Simulation summary

[HSE06 with spin-orbit coupling, on the junction's k-mesh] SrSe3 (Pc): calculated Eg of the junction material (with SOC) = 1.28 eV
[HSE06 with spin-orbit coupling, on the junction's k-mesh] magnesium germanium diarsenide (I-42d): calculated Eg of the junction material (with SOC) = 1.45 eV